Computed values

## monoclinic Al₄N₃P [Pm], Si-on-N substitution (Si(N)) (site 1 of 3), at a (001) biaxial strain of +1.5% (ordered structure's axes), site fraction 1/12
r2SCAN+rVV10 results
remark: doubtful: the moment doesn't fit the electron count, so bands are partly filled on this k-mesh
total spin magnetic moment of the cell: 0.630 Bohr magnetons
maximum site-projected spin moment: 0.104 Bohr magnetons

## (100) monoclinic ordered Sn₀.₄Ge₀.₆ surface [C2/m], 6.2 Å film with H-terminated surfaces
DFT-PBE results
ionization energy: 4.80 eV

## ScGe2NbO8 [I-4]
SevenNet-l3i5+D3(BJ) (machine-learned potential) results
volume per atom: 10.2 Å^3/atom

## CdZnO2 [P3m1]
DFT-PBEsol results
unit-cell parameter a: 3.369 Å
c-axis length: 5.615 Å
calculated density: 6.311 g/cc
average nearest-neighbor distance: 2.013 Å
average distance from Cd to its 4 nearest neighbors: 2.160 Å

## trigonal MoTaS₄ [P-3m1], Bi-on-S substitution (Bi(S)) (site 1 of 4), 1 out of 24
PBE+D3(BJ) results
unit-cell parameter a: 3.207 Å
c-axis length: 24.49 Å
doped-site bond distance d_avg, averaged over the 3 nearest neighbours: 3.008 Å
change in average atomic volume: 0.782 %

## orthorhombic Al₂In₅P₆As [Imm2]
GFN1-xTB (tight binding) results
incompressibility: 68 GPa

## (110) chalcopyrite CdGeP₂ surface, 4.0 Å thick
HSE06@PBE results
electron affinity: 4.13 eV
experimental value: CdGeP2 (chalcopyrite, I-42d): electron affinity 3.98 eV

## tetradymite-type Sb2SeTe2 [R-3m], sheet, 1 layer
DFT (LDA) results
ionization energy: 5.08 eV

## Ga5AlN4P2 [P3m1], neutral Ga vacancy (site 2 of 5), 36-atom cell
DFT-PBE results
mean density of states in a window of roughly ±0.4 eV centred on EF: 0.207 states/eV per atom

## CrBr₃, two-dimensional (2D) nanosheet
DFT-PBE results
maximum site-projected spin moment: 2.737 Bohr magnetons

## monoclinic SnHfS₂Se₂ [Pm], two-dimensional (2D) nanosheet, 2-layer slab
DFT (LDA) results
remark: doubtful
WF: 6.17 eV

## tetragonal AlLaO₃ [I4/mcm], neutral O monovacancy (V(O)) (site 2 of 2), 40-atom host supercell, chemical potentials taken from the elemental phases
DFT-PBE results
formation enthalpy: 6.14 eV

## monoclinic ordered WS₁.₅Se₀.₅ [Cm], two-dimensional (2D) nanosheet, 1 layer thick
vdW-DF-cx results
remark: doubtful
ionization energy: 5.84 eV

## AgTh₂, (101)-oriented slab, thickness ≈ 9 Å, Zn substituted for the outermost Ag
DFT-r2SCAN results
mean density of states in a window of roughly ±0.2 eV centred on EF: 1.288 states/eV per atom

## (100) tetragonal Ni₂CaP₂ surface [I4/mmm], 5.8 Å thick
DFT-PBE results
remark: doubtful: it includes the strain energy of another functional's geometry
γ_surf: 1.17 J/m2

## Sn2SSe [R-3m], neutral S vacancy, 28-atom cell, from the pure elements
DFT (LDA) results
remark: doubtful: it includes the strain energy of another functional's geometry
formation enthalpy: 2.52 eV